Task: estimate the DFT-PBEsol result for SiGe in P$\bar{6}$m2.
Answer: Debye temperature (elastic) 449.6 K

Task: estimate the DFT (r2SCAN) result for CdZn$_2$Te$_3$ in I$\bar{4}$m2 (remark: doubtful: it includes the strain energy of another functional's geometry).
Answer: formation energy -0.6 eV/atom